{"compound": "Mg2CuAl", "space_group": "P63/mmc", "method": "HSE06", "DOS within ~0.2 eV of E_F [states/eV per atom]": 0.236}
{"compound": "LaZnSrBaTe4", "space_group": "P2/m", "method": "HSE06", "DOS within ~0.2 eV of E_F [states/eV per atom]": 0.474, "arithmetic mean of the Voigt and Reuss shear moduli [GPa]": 13.31, "Hill-averaged Young's modulus [GPa]": 34.65, "Poisson's ratio (Hill)": 0.302, "longitudinal sound speed in the polycrystalline material [km s⁻¹]": 2.914, "transverse acoustic velocity v_T in polycrystalline form [km s⁻¹]": 1.552}
{"compound": "Nb-Ti-Cu compound Nb2Ti3Cu4", "space_group": "P-3m1", "system": "on the lattice of Nb2Ti3Mo4", "method": "HSE06", "DOS within ~0.2 eV of E_F [states/eV per atom]": 0.805}
{"compound": "lutetium iron gallium carbide (Lu2FeGaC)", "space_group": "P4/mmm", "method": "HISS", "DOS within ~0.2 eV of E_F [states/eV per atom]": 0.344}
{"compound": "cadmium tungsten vanadium nitride (Cd2WVN4)", "space_group": "P-6m2", "method": "revTPSS", "DOS within ~0.2 eV of E_F [states/eV per atom]": 0.276, "spin polarization ratio near the Fermi energy [%]": -66.54, "largest local spin magnetic moment μ_spin [μ_B]": 0.661}
{"compound": "titanium molybdenum cobalt silicide (Ti3MoCo2Si3)", "space_group": "Amm2", "system": "+1% biaxial strain in the (001) plane", "method": "HSE06", "DOS within ~0.2 eV of E_F [states/eV per atom]": 0.372, "strain energy per atom [meV per atom]": 3.044, "mean in-plane stress (negative in compression) [GPa]": 3.578}
{"compound": "strontium rhodium phosphide (SrRh4P3)", "space_group": "P4/mmm", "method": "HSE06", "DOS within ~0.2 eV of E_F [states/eV per atom]": 0.236}
{"compound": "titanium tin platinum selenide (TiSnPtSe6)", "space_group": "P3m1", "system": "+2% uniaxial strain along [1-100]", "method": "rev-vdW-DF2", "DOS within ~0.2 eV of E_F [states/eV per atom]": 0.270, "strain energy per atom [meV per atom]": 2.779, "uniaxial stress (+ tensile, − compressive) [GPa]": 1.924}
{"compound": "ordered Sr0.5Ca0.5P2", "space_group": "C2", "method": "vdW-DF3-opt1", "remark": "doubtful: the k-mesh, or the interpolation on it, may be too coarse", "DOS within ~0.2 eV of E_F [states/eV per atom]": 0.283}
{"compound": "Y4Pt3Ga", "space_group": "Pmm2", "system": "-1% biaxial strain in the (001) plane", "method": "HISS+SOC", "DOS within ~0.2 eV of E_F [states/eV per atom]": 0.567, "strain energy per atom [meV per atom]": 1.839, "mean in-plane stress (negative in compression) [GPa]": -1.343}
{"compound": "ZrSn2SeTe5", "space_group": "P3m1", "method": "LDA", "DOS within ~0.2 eV of E_F [states/eV per atom]": 0.344}
{"compound": "Ag-Zn-In compound AgZnIn2", "space_group": "R-3m", "system": "+2.4% biaxial strain in the (0001) plane, other dimensions held", "method": "GGA-PBEsol", "DOS within ~0.2 eV of E_F [states/eV per atom]": 0.338, "strain energy per atom [meV per atom]": 8.808, "mean in-plane stress (negative in compression) [GPa]": 2.654}